We ran r²SCAN+rVV10 on a parallel bilayer of GaSe-type AlSe with its upper layer shifted 1/6 of the cell's long diagonal from AbbA AbbA stacking (sites lettered from the bottom, anions in capitals, AbbA BccB is at 1/3) (remark: not checked against measurements) and found that its ΔE<sub>stack</sub> w.r.t. AbbA BccB is 36.75 meV per unit cell, its vdW gap d<sub>vdW</sub> (atomic plane to atomic plane) is 3.701 Å and its potential step (top vacuum minus bottom vacuum) is 0.8 mV.
When a bilayer of GaSe-type GaInS2 (S-In-Ga-S from the bottom) on GaSe-type GaInS2 (S-Ga-In-S from the bottom) midway between AbbA BccB and AbbA CaaC stacking (stacking notation starts at the bottom, capitals mark anions) is calculated with HSE06-D3(BJ) on r²SCAN+rVV10 geometries (remark: not checked against measurements; sensitive to the layer spacing, which this method didn't relax), the ΔE<sub>stack</sub> w.r.t. AbbA BccB is 21.84 meV per unit cell.